r2SCAN+rVV10 run on RuTlRb2Cl6 (I4/m, #87) finished: distance to the next valence band of its spin = 0.00 eV
r²SCAN run on Ba2AgTeO6 (I4/m) finished: distance to the next valence band of its spin = 0.20 eV
r2SCAN+U run on FeMnMg30O32 (P4/mmm, #123) finished: distance to the next valence band of its spin = 0.26 eV, distance to the valence top of the other spin = 0.98 eV
r²SCAN run on CrNa2RbH6 (Pnnm, #58) finished: distance to the next valence band of its spin = 0.00 eV, distance to the valence top of the other spin = 0.44 eV
r2SCAN+U run on LiMnO(PO4) (P-1) finished: distance to the next valence band of its spin = 0.00 eV
r2SCAN+rVV10 run on PuGdCl6 (C2, #5) finished: distance to the next valence band of its spin = 0.15 eV, distance to the valence top of the other spin = 2.30 eV
r²SCAN run on AuTl2F8 (C2/m, #12) finished: distance to the next valence band of its spin = 1.43 eV
r2SCAN+U+rVV10 run on TiInK2Br6 (P-1, #2) finished: distance to the next valence band of its spin = 0.06 eV
r2SCAN+U run on Mn2LiNa3O6 (C2/m, #12) finished: distance to the next valence band of its spin = 0.20 eV
r2SCAN+U run on iron vanadate (Cmcm, #63) finished: distance to the next valence band of its spin = 0.10 eV
r2SCAN+U run on manganese niobate (C2/m, #12) finished: distance to the next valence band of its spin = 0.65 eV
r2SCAN+U run on Fe2Cs2P3O8F7 (Aea2, #41) finished: distance to the next valence band of its spin = 0.03 eV
r²SCAN run on CuNaPO4 (P21/c, #14) finished: distance to the next valence band of its spin = 0.58 eV
r²SCAN run on MnTl3Sb2S6 (P-1, #2) finished: distance to the next valence band of its spin = 0.15 eV
r²SCAN run on RhBa4O6 (R-3c, #167) finished: distance to the next valence band of its spin = 0.01 eV
r2SCAN+U+rVV10 run on chromium tetrafluoride (C2/c, #15) finished: distance to the next valence band of its spin = 0.00 eV